First-principles data

With PBEsol + Boltzmann transport with a constant mean free path, we obtain for orthorhombic Y3WB7 in Cmcm, orthorhombic (r2SCAN-relaxed structure, a < c < b) (remark: the same calculation in r2SCAN missed its lab check) an ordinary low-field Hall coefficient RH for B ∥ a at 295 K (negative for electrons) of -19.5 ×10⁻¹⁰ m³/C, an ordinary low-field Hall coefficient RH for B ∥ b at 295 K (negative for electrons) of -35.9 ×10⁻¹⁰ m³/C, a 295 K low-field ordinary Hall coefficient (B along c, electrons negative, holes positive) of 0.118 ×10⁻¹⁰ m³/C and a direction-averaged ordinary low-field Hall coefficient RH at 295 K (negative for electrons) of -18.4 ×10⁻¹⁰ m³/C.
Calculations on hexagonal LaRh6Ge4 in P-6m2, hexagonal (r2SCAN-optimized geometry) with HSE06 + Boltzmann transport with a constant relaxation time (remark: the same calculation in r2SCAN missed its lab check on Hall coefficients for a constant mean free path) yield an ordinary low-field Hall coefficient RH for B ∥ a at 295 K (negative for electrons) of 3.91 ×10⁻¹⁰ m³/C, a 295 K low-field ordinary Hall coefficient (B along c, electrons negative, holes positive) of -13.4 ×10⁻¹⁰ m³/C and a direction-averaged ordinary low-field Hall coefficient RH at 295 K (negative for electrons) of -1.86 ×10⁻¹⁰ m³/C.
Calculations on Pt2B in P63/mmc (r2SCAN structure) with LAK + Boltzmann transport with a constant relaxation time (remark: the same calculation in r2SCAN missed its lab check on Hall coefficients for a constant mean free path; the lattice has imaginary phonons at 295 K in one or more functionals) yield an ordinary low-field Hall coefficient RH for B ∥ a at 295 K (negative for electrons) of 0.244 ×10⁻¹⁰ m³/C, a 295 K low-field ordinary Hall coefficient (B along c, electrons negative, holes positive) of 1.20 ×10⁻¹⁰ m³/C and a direction-averaged ordinary low-field Hall coefficient RH at 295 K (negative for electrons) of 0.564 ×10⁻¹⁰ m³/C.
With PBEsol + Boltzmann transport with a constant mean free path, we obtain for β-ZrNiH in Cmcm, orthorhombic (r2SCAN-relaxed structure, a < c < b) (remark: the same calculation in r2SCAN missed its lab check; so anisotropic that a polycrystal's value can lie far from the mean) an ordinary low-field Hall coefficient RH for B ∥ a at 295 K (negative for electrons) of -0.160 ×10⁻¹⁰ m³/C, an ordinary low-field Hall coefficient RH for B ∥ b at 295 K (negative for electrons) of 0.082 ×10⁻¹⁰ m³/C, a 295 K low-field ordinary Hall coefficient (B along c, electrons negative, holes positive) of 2.47 ×10⁻¹⁰ m³/C and a direction-averaged ordinary low-field Hall coefficient RH at 295 K (negative for electrons) of 0.797 ×10⁻¹⁰ m³/C.
Calculations on Li2PdGa in F-43m (r2SCAN structure) with HSE06 + Boltzmann transport with a constant mean free path (remark: the same calculation in r2SCAN missed its lab check; the mean Hall coefficient's sign depends on the scattering that is assumed) yield a low-field ordinary Hall constant at 295 K (positive if hole-like) of -0.050 ×10⁻¹⁰ m³/C.
Calculations on cubic NiAs2 (r2SCAN-optimized geometry) with LAK + Boltzmann transport with a constant mean free path (remark: the same calculation in r2SCAN missed its lab check) yield a low-field ordinary Hall constant at 295 K (positive if hole-like) of 34.6 ×10⁻¹⁰ m³/C.
With HSE06 + Boltzmann transport with a constant relaxation time, we obtain for Heusler YAg2In (r2SCAN-optimized geometry) (remark: the same calculation in r2SCAN missed its lab check on Hall coefficients for a constant mean free path; the mean Hall coefficient's sign depends on the scattering that is assumed) a low-field ordinary Hall constant at 295 K (positive if hole-like) of -0.767 ×10⁻¹⁰ m³/C.
With LAK + Boltzmann transport with a constant relaxation time, we obtain for rhombohedral LaIr3 in R-3m, rhombohedral (r2SCAN-optimized geometry) (remark: the same calculation in r2SCAN missed its lab check on Hall coefficients for a constant mean free path) an ordinary low-field Hall coefficient RH for B ∥ a at 295 K (negative for electrons) of 3.24 ×10⁻¹⁰ m³/C, a 295 K low-field ordinary Hall coefficient (B along c, electrons negative, holes positive) of 3.54 ×10⁻¹⁰ m³/C and a direction-averaged ordinary low-field Hall coefficient RH at 295 K (negative for electrons) of 3.34 ×10⁻¹⁰ m³/C.
Calculations on B2 LiTl (r2SCAN-optimized geometry) with PBEsol + Boltzmann transport with a constant relaxation time (remark: the same calculation in r2SCAN missed its lab check on Hall coefficients for a constant mean free path) yield a low-field ordinary Hall constant at 295 K (positive if hole-like) of -0.017 ×10⁻¹⁰ m³/C.
Calculations on Zr5RuSb3 in P63/mcm (r2SCAN structure) with PBEsol + Boltzmann transport with a constant relaxation time (remark: the same calculation in r2SCAN missed its lab check on Hall coefficients for a constant mean free path; the mean Hall coefficient's sign depends on the scattering that is assumed) yield an ordinary low-field Hall coefficient RH for B ∥ a at 295 K (negative for electrons) of 3.88 ×10⁻¹⁰ m³/C, a 295 K low-field ordinary Hall coefficient (B along c, electrons negative, holes positive) of -10.3 ×10⁻¹⁰ m³/C and a direction-averaged ordinary low-field Hall coefficient RH at 295 K (negative for electrons) of -0.850 ×10⁻¹⁰ m³/C.
With r2SCAN + Boltzmann transport with a constant relaxation time, we obtain for ZrBe5 in P6/mmm (r2SCAN structure) (remark: this method missed its lab check on Hall coefficients for a constant mean free path) an ordinary low-field Hall coefficient RH for B ∥ a at 295 K (negative for electrons) of 7.24 ×10⁻¹⁰ m³/C, a 295 K low-field ordinary Hall coefficient (B along c, electrons negative, holes positive) of 12.2 ×10⁻¹⁰ m³/C and a direction-averaged ordinary low-field Hall coefficient RH at 295 K (negative for electrons) of 8.87 ×10⁻¹⁰ m³/C.
With r2SCAN + SOC + Boltzmann transport with a constant relaxation time, we obtain for cubic YPd2In in Fm-3m, cubic (r2SCAN-optimized geometry) (remark: the same calculation in r2SCAN missed its lab check on Hall coefficients for a constant mean free path; the lattice has imaginary phonons at 295 K in one or more functionals; the mean Hall coefficient's sign depends on the scattering that is assumed) a low-field ordinary Hall constant at 295 K (positive if hole-like) of -0.018 ×10⁻¹⁰ m³/C.